DFT results

Al6Re [Cmcm], 0.2 at.% excess Al / RPBE + dilute-defect thermodynamics (remark: the same calculation in r2SCAN missed its lab check on diffusion in compounds) / apparent activation energy for diffusion parallel to c by the Al vacancy mechanism at 300 °C, formation and migration energies combined 1.67 eV / Q_eff (Al interstitial, ∥ c, 300 °C), formation plus migration 1.58 eV